{"compound": "4H-SiC", "space_group": "P63mc", "system": "Zn on Si's site, 4H polytype, hexagonal (h) Si site, charge -2, no free-carrier scattering, 1e20 defects/cm³, averaged over directions", "method": "HSE06 (partly with r2SCAN force constants) + T-matrix and Boltzmann transport", "remark": "the same calculation in r2SCAN missed its lab check on dopants that give free carriers; the defect's scattering is probably a little low; from a small supercell, whose images affect the defect strongly", "reduction of the lattice thermal conductivity at 300 K [%]": 55, "added thermal resistivity at 300 K [m K/kW]": 2.6}